{"compound": "pre-reaction complex of the gas-phase ligand exchange In(CH3)3 + SiCl(CH3)3 → In(CH3)2Cl + Si(CH3)4", "system": "calculated as a singlet", "method": "PBE0-D3(BJ)//ωB97X-D3(BJ)", "remark": "not checked against measurements", "enthalpy at 298 K relative to the separated reactants [kJ/mol]": -27.8}
{"compound": "α-cristobalite SiO2(101) with a single-silanol density of 4.9 nm⁻²", "system": "band of the O-H stretch of weakly hydrogen-bonded OH bonded to Si (the 3rd highest in wavenumber of 3 such; one mode per cell) at the reacting site after the step Zr-O-H* + HfCl4 → Zr-O-HfCl3* + HCl (earlier: ZrCl4 binds at O-H and loses Cl as HCl, then H2O replaces the grafted group's Cl with OH, releasing HCl (three times)), in-plane cell area of 1.6 nm²", "method": "rev-vdW-DF2", "remark": "the product may have lower forms", "mean length of the stretching bonds [Å]": 0.983}
{"compound": "reaction AlH3(N(CH3)3)* → AlH3* + N(CH3)3* on Al/Sc-terminated Al3Sc(111) precovered with 2.5 (MeCp) per nm²", "system": "in-plane cell area 2.03 nm²", "method": "harmonic transition-state theory on optB88-vdW//rev-vdW-DF2", "remark": "the same calculation in rev-vdW-DF2 missed its lab check on clean surfaces' barriers; the surface itself rearranges; the layer rearranges into a higher form than its reference, and a lower one may exist; it may split as it lands; may include a further rebuilding of the surface; may be too fast, as any rise to the separated fragments isn't counted", "log10 of the forward rate constant in s⁻¹ (200 °C)": 7.0, "log10 of the forward rate constant in s⁻¹ (300 °C)": 7.9, "log10 of the forward rate constant in s⁻¹ (400 °C)": 8.6}
{"compound": "reaction H2O2* → 2 OH* on Mo(110) precovered with 2.3 (EtCp) per nm²", "system": "in-plane cell area 1.75 nm²", "method": "harmonic transition-state theory on rev-vdW-DF2", "remark": "this method missed its lab check on clean surfaces' barriers; any barrier to entering the layer is left out; no saddle, as the path falls straight to the products", "log10 of the reaction probability per collision from the gas (300 °C, if the layer doesn't block it)": 0.0}
{"compound": "HF-mediated Si–N bond cleavage in the Si(NH2)2(OH)-NHSiH3 cluster model of SiN_x in water", "system": "1 explicit waters beyond the reactants, c(etchant) = 1 mol/L, associative", "method": "r2SCAN-D4/SMD//B3LYP-D4", "remark": "this method missed its lab check; the change with temperature is unreliable; probably overstates the barrier, as another protonated group would leave first; ωB97M-V's Si-N barriers are far below those from measured etch rates", "log10 of the Eyring rate per bond in s⁻¹ (80 °C, 1 mol/L of etchant)": 3.2}
{"compound": "gaseous TeH(OtBu)⁻", "system": "doublet, anion of: (tert-butoxo)hydridotellurium", "method": "ωB97X-D3(BJ)", "zero-point energy [eV]": 3.532}
{"compound": "otherwise H-passivated Ge(001)-2×1 surface", "system": "reaction Ga(C2H5)2* → GaH(C2H5)* + C2H4(g) (β-hydride elimination; the group's β H atom goes to the Ga atom that bore the alkyl) at the two atoms of one dimer (Ge-Ga(C2H5)2 and Ge-H), A = 2.56 nm² per surface cell", "method": "r2SCAN+rVV10", "remark": "not checked against measurements", "reaction energy (to the separated products) [eV]": 1.52, "reaction energy (to the adsorbed products, before desorption) [eV]": 0.89, "desorption energy of the gaseous product [eV]": 0.63}
{"compound": "ferroelectric Pca2_1 ZrO2(111) film sandwiched between Ru(0001) electrodes under short-circuit conditions", "system": "6 cation planes thick, hcp Ru strained to fit the film, abrupt single-domain model, polarization counted from cubic fluorite, with 1 O added for each outermost cation at its top interface, polarized away from the top interface", "method": "RPBE on r2SCAN+rVV10 geometries", "remark": "not checked against measurements; includes any change in the interface's reconstruction", "energy change from the stoichiometric interface (relative to O2 at 0 K, uncorrected) [eV per O added]": -1.85}
{"compound": "zinc-blende indium monophosphide", "system": "Ge substitutional on P, charge 0, spin 1/2, about C1 symmetry, nucleus: P with 4 In at 2.56 to 2.58 Å, 4.19 Å from the atom with the most spin", "method": "PBEsol on HSE06 geometries", "remark": "sensitive to the k-mesh; the isotropic part lacks core polarization; in a test radical the isotropic part was over 25% off the all-electron value", "isotropic ³¹P hyperfine coupling a [MHz]": 27.5, "axial ³¹P hyperfine coupling b (A∥ = a + 2b) [MHz]": 21.3}
{"compound": "4-atom manganese cluster on an unsupported MoS2 monolayer with one out of 16 upper-layer S atoms missing", "system": "lowest-energy structure found, unreacted with the surface", "method": "rev-vdW-DF2", "remark": "the same calculation in r2SCAN+rVV10 missed its lab check", "binding energy per atom against free atoms (positive if bound) [eV]": 2.57}
{"compound": "wet-chemical Si-H bond oxidation by aqueous H2O2 in a SiH(SiH3)(OH)-H cluster representing silicon", "system": "multistep oxidation in 1 M etchant with 3 extra explicit solvent waters", "method": "ωB97M-V/SMD//B3LYP-D4", "remark": "this method missed its lab check", "Gibbs energy of the reactant complex relative to the separated reactants (25 °C) [kJ/mol]": 24.5, "Gibbs energy of the intermediate relative to the separated reactants (adduct, 25 °C) [kJ/mol]": 75.3, "Gibbs energy of the second transition state relative to the separated reactants (H-O forms, Si-H breaks, O-O breaks and H transfer, 25 °C) [kJ/mol]": 123.7, "Gibbs energy of the product complex relative to the separated reactants (25 °C) [kJ/mol]": -425.5}
{"compound": "fluorinated rutile SnO2(110), with 9.3 F per nm²", "system": "reaction Sn* + 4 F* + 2 pyridine(g) → Sn vacancy + SnF4(py)2(g) (py = pyridine) at a top Sn atom (originally bonded to 5 O and 1 F), 1.29 nm² cell", "method": "r2SCAN+rVV10", "remark": "not checked against measurements; sensitive to the slab's thickness", "overall reaction energy per atom removed [eV]": 3.19}